## rhombohedral Sr4Ca (#166)
PBEsol results
remark: without LO-TO splitting
highest-frequency Γ mode without LO–TO splitting: 120 cm^-1

## monoclinic Hg3MgS4 (#12)
TM results
reciprocal of the direction-averaged inverse hole effective mass: 0.463 m_e

## orthorhombic SnSc2P (#63)
r2SCAN results
volumetric mass density: 4.635 g/cc
average nearest-neighbor distance: 2.628 angstrom
unit cell dimension a: 4.020 angstrom
lattice parameter b: 21.50 angstrom
cell length c: 3.972 angstrom
mean distance between the tin site and the 9 closest atoms: 2.990 angstrom

## Cd4HgO5 (I4/m)
LDA results
theoretical energy gap: 0.00 eV

## hexagonal Gd2O3 (P-3m1), +2.25% shear strain between [1-100] and [0001]
TASK results
maximum spin magnetic moment on a single atom: 6.745 μB

## hexagonal Al3Zn2CuY3 (#189)
r2SCAN results
ρ(300 K): 65.2 μΩ cm

## trigonal Ga2NP (#156)
SOGGA11 results
atomic volume: 15.6 A^3/atom

## tetragonal NiFeCo2Zr8 (#89)
EAM (force field) results
remark: doubtful: it relaxed to a cell whose proportions differ from the given one's by over 8%; without LO-TO splitting
highest-frequency Γ mode without LO–TO splitting: 266 cm^-1